DFT results

compound & symmetry & case & theory & remark & ⁹¹Zr dipolar hyperfine term T (A∥ = a$_{iso}$ + 2T) [MHz] \\
\hline
monoclinic ZrO$_2$ & P2$_1$/c & O$_\text{i}$-O$_\text{i}$ complex, charge +1, spin 1/2, about C1 symmetry, nucleus: Zr with 8 O at 2.05 to 2.83 Å, 2.83 Å from the atom with the most spin & DFT-HSE06 & the isotropic part lacks core polarization & -2.42 \\